First-principles data

adsorbed CH$_{2}$CHCHC on Al/Ir-terminated IrAl(110)
functional: optB88-vdW//rev-vdW-DF2
remark: the same calculation in rev-vdW-DF2 missed its lab check
ΔE$_{form}$ (ref. CH$_{4}$(g) and H$_{2}$(g)): 4.33 eV

F_i in a-In-Ga-Zn-O (In:Ga:Zn = 3:1:1), fluoride when the charge is -1, with F bonds of 2.17 Å to In, 2.18 Å to Ga and 2.21 Å to a second In, Fermi level at the CB minimum, μ_F taken from ½F$_{2}$
functional: HSE06 hybrid DFT
remark: a learned potential made the glass; not checked against measurements; one site in one model
formation energy at charge -1: -2.74 eV

O vacancy that has trapped two H in amorphous In–Ga–Zn oxide of composition In:Ga:Zn = 10:1:1, mean over sites, E$_{F}$ = E$_{c}$, versus ½O$_{2}$ and ½H$_{2}$
functional: HISS
remark: a learned potential made the glass; not checked against measurements
formation energy at charge +2: 2.60 eV
formation energy at charge 0: 3.98 eV

F dopant at the O site of amorphous Ga-Zn-O with cation ratio Ga:Zn = 1:2, where the host O had bonds of 1.87 Å to Ga and 1.99, 2.20 and 2.21 Å to Zn, Fermi level at the bottom of the conduction band, with respect to 1/2 F$_{2}$ and 1/2 O$_{2}$
functional: HISS
remark: a learned potential made the glass; not checked against measurements; one site in one model
formation energy at charge +1: -0.24 eV
formation energy at charge -1: -0.62 eV

CHCHCHCHCH/Co(0001) adsorption system
functional: rev-vdW-DF2
remark: this method missed its lab check
ΔE$_{form}$ (ref. CH$_{4}$(g) and H$_{2}$(g)): 4.51 eV

C2 adsorbed on Si-terminated CoSi2(111) precovered with 16.1 Si per nm², 1.12 nm² cell
functional: rev-vdW-DF2
remark: this method missed its lab check on clean surfaces
ΔE$_{form}$ (ref. CH$_{4}$(g) and H$_{2}$(g)): 5.15 eV
ΔΔE_ads vs. clean surface (positive = weaker binding): 1.03 eV

Rh(Me-amd) adsorbed on Rh(111), Me-amd: N,N'-dimethylacetamidinate
functional: r2SCAN+rVV10//rev-vdW-DF2
remark: the same calculation in rev-vdW-DF2 missed its lab check; the slab's lower magnetic state isn't used
ΔE$_{f}$ [Rh(s), CH$_{4}$(g), NH$_{3}$(g), H$_{2}$(g) reference]: 4.84 eV

CH$_{2}$CHCH$_{2}$/Ru(0001) adsorption system
functional: rev-vdW-DF2
remark: this method missed its lab check
ΔE$_{form}$ (ref. CH$_{4}$(g) and H$_{2}$(g)): 1.61 eV